First-principles data

Calculations on Mg3ZnSeS2Te in Pmm2 with GGA-PBEsol yield an electron band mass of 0.21 m_0.
With HSEsol, we obtain for rhombohedral MgCdHg₃S₅ (magnesium cadmium mercury sulfide) in No. 160 an electron band mass of 0.10 m_0.
Calculations on GeI2 in P63mc with GLLB-SC yield an electron band mass of 0.32 m_0.
With r²SCAN, we obtain for monoclinic H₂MgHgO₂F₂ in No. 6 an electron band mass of 0.46 m_0.
With N12, we obtain for monoclinic RhIrSr₆C₆P₄N₂ in No. 6 (remark: doubtful: the gap is so narrow that the bands may be inverted) an electron band mass of 1.82 m_0.
With r²SCAN, we obtain for cubic ZnSc₂Se₄ (zinc scandium selenide) in No. 227 an electron band mass of 0.22 m_0.
With TASK, we obtain for a free-standing 2D crystal of monoclinic InRhBr₆ (indium rhodium bromide) in No. 5 (1 ML) an electron band mass of 4.77 m_0.
Calculations on RbAgH2Br4 in I222 with HISS yield an electron band mass of 0.38 m_0.